With DFT-r2SCAN, we obtain for a Hg<sub>Zn</sub> center in Ba<sub>3</sub>Au<sub>2</sub>Zn<sub>2</sub>P<sub>4</sub> [No. 164] (1 in 8) a near-Fermi-level density of states (DOS, window half-width ≈ 0.4 eV) of 0.141 states/eV per atom. Calculations on the (110) facet of MgScZr<sub>2</sub> [No. 25] (10.3 Å film) with DFT (LDA) (remark: doubtful: it includes the strain energy of another functional's geometry) yield an E<sub>surf</sub> of 1.45 J/m². With MACE-MPA-0 (machine-learned potential), we obtain for Zr<sub>3</sub>NbFe<sub>4</sub>P<sub>4</sub> [No. 6] a bulk modulus B<sub>0</sub> of 216 GPa. With DFT-HSE06, we obtain for a Ge<sub>Pb</sub> center in Ti<sub>6</sub>Pb<sub>2</sub>O [No. 164] (1 in 6) a near-Fermi-level density of states (DOS, window half-width ≈ 0.4 eV) of 0.597 states/eV per atom. With DFT-PBEsol, we obtain for the (10-11) facet of Sc<sub>4</sub>HfAl<sub>2</sub> [No. 166] (4.1 Å film) a work function of 3.49 eV. Calculations on the (110) facet of Rb<sub>2</sub>PtH<sub>6</sub> [No. 225] (8.9 Å film) with DFT-HSE06 yield a film thickness (nucleus to nucleus) of 8.217 Å and a smallest interatomic separation of 1.625 Å. Calculations on CaAu4Al8Si [P4mm] with DFT-HSE06 yield a near-Fermi-level density of states (DOS, window half-width ≈ 0.4 eV) of 0.229 states/eV per atom. Calculations on a neutral S vacancy (site 4 of 4) in TaMoS4 [P1] (36-atom cell, from the pure elements) with optB88-vdW (remark: doubtful: it includes the strain energy of another functional's geometry) yield a ΔE<sub>f</sub> of 3.21 eV. With DFT-PBEsol, we obtain for the (11-20) facet of NaNdSe<sub>2</sub> [No. 166] (4.2 Å film) an ionization energy of 4.48 eV. With MACE-MPA-0 (machine-learned potential), we obtain for CaZnO<sub>2</sub> [No. 59] a formation energy of -2.24 eV atom⁻¹. Calculations on a Cu<sub>i</sub><sup>×</sup> center in Y<sub>2</sub>Cu<sub>3</sub>InGa<sub>4</sub> [No. 115] (30-atom cell, from the pure elements) with r2SCAN+SOC (remark: doubtful: it includes the strain energy of another functional's geometry) yield a ΔE<sub>f</sub> of 1.40 eV. Calculations on a Sc<sub>In</sub><sup>×</sup> center in Sc<sub>4</sub>Pd<sub>2</sub>AgIn [No. 166] (32-atom cell, from the pure elements) with DFT-PBEsol yield a ΔE<sub>f</sub> of 1.68 eV. With PBEsol+D3(BJ), we obtain for an O<sub>i</sub><sup>×</sup> center in In<sub>6</sub>GaN<sub>7</sub> [No. 44] (28-atom cell, from the pure elements) (remark: doubtful: it includes the strain energy of another functional's geometry) a ΔE<sub>f</sub> of 0.23 eV. Calculations on the (100) facet of TaRuO<sub>4</sub> [No. 109] (10.2 Å film) with DFT-HSE06 yield a max. atomic spin moment m<sub>s</sub> of 1.253 μ_B. Calculations on Sr4Cu4SbAs3 [I4mm] with DFT-r2SCAN yield a cell volume per atom of 22.9 Å^3/atom. Calculations on Fe<sub>3</sub>PtB<sub>4</sub> [No. 44] with DFT-PBEsol yield a magnetic moment per atom of 0.43 μB/atom. Calculations on the (001) facet of Pd<sub>2</sub>Ni [No. 71] (12.2 Å film) with DFT-HSE06 yield a near-Fermi-level density of states (DOS, window half-width ≈ 0.2 eV) of 0.330 states/eV per atom and a near-E<sub>F</sub> spin polarization of -36.80 %. With PET-OMat-S (machine-learned potential), we obtain for Ba<sub>3</sub>Hf<sub>2</sub>MnO<sub>9</sub> [No. 164] a bulk modulus B<sub>0</sub> of 153 GPa. With DFT-r2SCAN, we obtain for a neutral Sr vacancy in Sr2Rh4Sn3Bi [P-4m2] (30-atom cell) a near-Fermi-level density of states (DOS, window half-width ≈ 0.4 eV) of 0.541 states/eV per atom. Calculations on the (110) facet of L10 FeNi [No. 123] (10.5 Å film) with DFT (LDA) yield a magnetic moment per atom of 1.66 μB/atom. Calculations on Ti<sub>2</sub>VCN<sub>2</sub> [No. 107] with PBEsol+DMFT yield a maximum PM-phase persistent d-shell moment of 0.912 μ_B and a largest equal-time local magnetic moment of any d shell of 1.975 μ_B. Calculations on MgAg2SiTeS3 [Cm] with PET-MAD-S 1.6+D3(BJ) (machine-learned potential) yield an aggregate shear-wave velocity V<sub>S</sub> of 1.907 km/s and a Θ<sub>D</sub> (elastic) of 224.7 K. Calculations on a Hf<sub>Ti</sub> center in TiRu<sub>3</sub>RhAl<sub>3</sub> [No. 99] (1 in 4) with DFT-PBEsol yield a near-Fermi-level density of states (DOS, window half-width ≈ 0.4 eV) of 0.545 states/eV per atom. With DFT-r2SCAN, we obtain for the (110) facet of MgPtAgGa [No. 216] (4.5 Å film) a mean nearest-neighbor separation of 2.597 Å, a film thickness (nucleus to nucleus) of 2.705 Å and a smallest interatomic separation of 2.504 Å. Calculations on Nb<sub>6</sub>Si<sub>3</sub>S<sub>3</sub>Te<sub>2</sub>Se [No. 157] with SCAN+rVV10 (remark: doubtful: it includes the strain energy of another functional's geometry) yield a formation energy of -0.61 eV atom⁻¹. With DFT-r2SCAN, we obtain for the (100) facet of Ag<sub>2</sub>CdSiS<sub>4</sub> [No. 121] (11.0 Å film) a mean nearest-neighbor separation of 2.248 Å, a film thickness (nucleus to nucleus) of 11.32 Å and a smallest interatomic separation of 2.072 Å. With DFT-HSE06, we obtain for a neutral Ba vacancy (next to 8 Au and 4 Ge) in Ba2Au3Ge [Pmm2] (24-atom cell) a near-Fermi-level density of states (DOS, window half-width ≈ 0.4 eV) of 0.371 states/eV per atom. Calculations on a Cd<sub>Ag</sub> center in BaSrPdAg [No. 216] (1 in 8) with DFT-r2SCAN yield a substitution energy E<sub>sub</sub> of 0.08 eV. With DFT-r2SCAN, we obtain for an Al<sub>Rh</sub><sup>×</sup> center (site 3 of 5) in Rh<sub>14</sub>CuAl [No. 123] (32-atom cell) an average outward displacement of the defect's nearest neighbors of -0.003 Å and a greatest distance moved by any host atom of 0.085 Å. Calculations on an O<sub>i</sub><sup>×</sup> center in Ti<sub>6</sub>Bi<sub>2</sub>N [No. 164] (27-atom cell) with DFT-r2SCAN yield a greatest distance moved by any host atom of 0.111 Å. With OFR2, we obtain for TiCu<sub>2</sub>Ni<sub>3</sub> [No. 44] a near-Fermi-level density of states (DOS, window half-width ≈ 0.4 eV) of 0.735 states/eV per atom and a ΔH<sub>mix</sub> relative to TiCu<sub>5</sub> (F-43m) and TiNi<sub>5</sub> (F-43m) of 5.115 meV per atom. With PBEsol+DMFT, we obtain for the (110) facet of Cr<sub>2</sub>FeAl [No. 216] (6.0 Å film) a maximum PM-phase persistent d-shell moment of 3.225 μ_B and a largest equal-time local magnetic moment of any d shell of 3.551 μ_B.